Simulation summary

formula; case; method; remark; mean inverse phonon lifetime at 2 THz from defect-induced force-constant changes alone [ns⁻¹]; mean inverse phonon lifetime at 3 THz from defect-induced force-constant changes alone [ns⁻¹]; mean inverse phonon lifetime at 4 THz from defect-induced force-constant changes alone [ns⁻¹]; mean inverse phonon lifetime at 6 THz from defect-induced force-constant changes alone [ns⁻¹]; mean inverse phonon lifetime at 8 THz from defect-induced force-constant changes alone [ns⁻¹]; mean inverse phonon lifetime at 12 THz from defect-induced force-constant changes alone [ns⁻¹]
β-silicon carbide; sulfur substitutional on carbon, charge state +2, free-carrier scattering neglected, defect concentration 1 × 10²⁰ cm⁻³; HSE06 (partly with r²SCAN force constants) + T-matrix and Boltzmann transport; "the same calculation in r2SCAN missed its lab check on dopants that give free carriers; the defect's scattering is probably a little low"; 0.028; 0.17; 0.70; 6.7; 67; 52